First-principles data

RPBE gives the Σ25 (534)[11-2] symmetric tilt grain boundary in rock-salt TiN (remark: not checked against measurements) a work of separation per unit area of 2.50 J/m².
ωB97M-V//PBE0-D3(BJ) predicts that gaseous Ge(NH2)2 has a ground-state spin multiplicity (2S+1) of 1.
r2SCAN-D4//ωB97X-D3(BJ) predicts that the process S(O)H(g) + e⁻ → SH(g) + O⁺(g) + 2e⁻ (remark: not checked against measurements) has a thermodynamic threshold (T = 0 K) of 18.07 eV.
ωB97M-V//ωB97X-D3(BJ) gives the electron-impact fragmentation of PbF$_4$ gas into the cation PbF$_3$⁺ and the atomic anion F⁻ (remark: not checked against measurements) a thermodynamic threshold (T = 0 K) of 10.60 eV.
r2SCAN+rVV10//rev-vdW-DF2 gives (CH$_3$)$_3$CN-covered Si-terminated TaSi$_2$(10$\bar{1}$2) (supercell area of 2.04 nm²) (remark: not checked against measurements; the surface itself rearranges; a forced packing, past saturation) a ΔE$_f$ per adsorbate at θ = 4.4 nm⁻² (ref. CH$_4$(g), NH$_3$(g), H$_2$(g)) of 3.02 eV.
rev-vdW-DF2//r2SCAN+rVV10 gives the etch step (*Si)SiF3 + HF(g) + HF(g) → *SiH + HF(g) + SiF4(g) (HF breaking the last Si-Si back bond, with a second HF as the proton's relay; once the site has reacted with 2 HF) on silicon (100)-(2×1) with a single hydrogen on each dimer atom (1.18 nm² supercell) (remark: r2SCAN+rVV10 missed its lab check on barriers) an E(TS) − E(adsorbed state) of 1.58 eV, a relative energy of the transition state, with the separated reactants as zero of 0.95 eV and a reverse activation energy from an intermediate of 2.76 eV.
rev-vdW-DF2 gives the elementary step CHCHCCCHCHCC* → CCCHCHCC* + C$_2$H$_2$* on IrAl(110) with mixed Al/Ir termination (remark: this method missed its lab check) an E$_{TS}$ − E$_{IS}$, with the adsorbed reactant as initial state of 1.46 eV.
r2SCAN on r2SCAN+rVV10 geometries predicts that a surface Cu atom (bonded to 9 Cu, and to O of the adsorbate; level with the adsorbate-free surface's top heavy atom; one of 3 alike) beside intact adsorbed OH on bare Cu(111) surface (surface coverage 1.14 nm⁻²) has a Cu Bader charge (ground state) of 0.19 e and a QTAIM charge of Cu in the presence of the core hole, including the hole's charge of 0.68 e.
PBE0-D3(BJ)//ωB97X-D3(BJ) gives the gas-phase dissociative electron attachment e⁻ + Ti(SH)4 → Ti(SH)3 + SH⁻ (remark: not checked against measurements) a thermodynamic threshold (T = 0 K) of 0.83 eV.
r2SCAN-D4/SMD//B3LYP-D4 gives Ta–O bond scission in TaO(OH)$_2$-OTaO(OH)$_2$, a molecular model of Ta$_2$O$_5$, via acidic hydrolysis with H$_3$O⁺ in water (2 additional explicit water molecules, 1 M etchant, hydrolysis) (remark: this method missed its lab check; the metal has fewer neighbors than in many solids, so may react far more easily than its film; the metal may hold too few waters; ωB97M-V's barriers on metals are below measured ones; forms with a further bridge, which can be much lower, were left out) an activation free energy at 25 °C (largest rise from the reactants or any earlier minimum) of 65.1 kJ/mol and a lg(k/s⁻¹) per bond from Eyring theory at 25 °C and c(etchant) = 1 mol/L of 1.4.
RPBE//rev-vdW-DF2 predicts that the reaction Ir(MeCp)(cod)(g) + 75/2 N2O(g) → Ir(s) + 14 CO2(g) + 75/2 N2(g) + 19/2 H2O(g) (cod: 1,5-cyclooctadiene) (remark: this method missed its lab check, putting depositions too far uphill) has a ΔE$_{rxn}$ (electronic) of -91.92 eV, a free energy change of the reaction at 200 °C, 1 bar of each gas of -110.00 eV, a free energy change of the reaction at 300 °C, 1 bar of each gas of -113.42 eV and a free energy change of the reaction at 400 °C, 1 bar of each gas of -116.90 eV.
DFT-r2SCAN gives a nitrogen dopant on an oxygen site (N$_\text{O}$) in cubic SrTiO$_3$ a Bader charge of the N atom in charge state +3 of -0.21 e, a Bader charge of the N atom in charge state +2 of -0.56 e and a Bader charge of the N atom in charge state -1 of -1.56 e.